crystal & system & functional & remark & result \\
\hline
bare TiN(100) & reaction TiCl4 → TiCl3* + Cl* at a full inhibitor layer of bis(dimethylamino)dimethylsilane (bound by SiMe2(NMe2)2 → SiC4H12N* + C2H6N*; 1.1 per nm²), less one molecule per cell,, 1.78 nm² cell & r2SCAN+rVV10 & its electronic state is in doubt & TS Ti···Cl distance, shorter reacting contact 2.62 Å; TS Ti···Cl distance, longer reacting contact 3.80 Å; reacting Ti-N distance at the transition state 1.95 Å \\
bare Ru(0001) & reaction TiCl4 → TiCl3* + Cl* at a full inhibitor layer of bis(dimethylamino)dimethylsilane (bound by SiMe2(NMe2)2 → SiC6H17N2* + ½ H2; 1.9 per nm²), 1.57 nm² cell & r2SCAN+rVV10 & the inhibitors move aside, over an unknown barrier & reacting Ti-Cl distance at the transition state 2.98 Å; reacting Cl-Ru distance at the transition state 2.82 Å \\